{"formula": "barium copper oxide Ba2CuO3", "sg": "No. 71", "xc": "r2SCAN+rVV10, with HSE06's ε∞", "highest vibration at Γ, with the longitudinal shift [cm⁻¹]": 575, "total width of the hyperbolic ranges [cm⁻¹]": 372}